Calculated properties

CsCrN₂ (space group Fd3̄m, no. 227) by G0W0 from r2SCAN => inelastic lifetime τ of 2 eV electrons in the G0W0 approximation 2.72 fs, inelastic mean free path of electrons at 2 eV from one-shot GW 0.8 nm, inelastic mean free path of electrons at 5 eV from one-shot GW 0.8 nm, τh at 2 eV (G₀W₀) 5.7 fs, G0W0 hole inelastic mean free path at 2 eV 2.2 nm
Li2MgSnS4 (space group I-4) by DFT (r2SCAN) => r2SCAN Boltzmann-transport lattice thermal conductivity κl along the best-conducting direction at 300 K 10.96 W/m·K, lattice thermal conductivity enhancement on isotopic purification at 300 K (r2SCAN) 4.4 %
TaMo7 (space group Immm) by DFT (r2SCAN) => ΔHf -0.1 eV atom⁻¹
barium orthoarsenate (space group R3̄m, no. 166) by hybrid DFT (HSE06) => calculated minimum direct energy gap 6.57 eV, calculated band gap in the presence of spin-orbit coupling 6.35 eV
Hf₄GaC₃ (space group P6₃/mmc, no. 194) by r2SCAN with the coupling to phonons => γ (r2SCAN) 3.66 mJ/(mol K²)
Ba₃WN₄ (space group Pbca, no. 61) by hybrid DFT (HSE06) => calculated minimum direct energy gap 2.93 eV
RbSn₃As₃ (space group Pnma, no. 62) by hybrid DFT (HSE06) => calculated minimum direct energy gap 1.19 eV
Th5C (space group R-3m) by the Boltzmann equation for a metal (r2SCAN, scaled by Ziman's formula, with PBEsol's spin-orbit correction) => phonon-limited electrical resistivity at 77 K from the Ziman formula 9.11 μΩ cm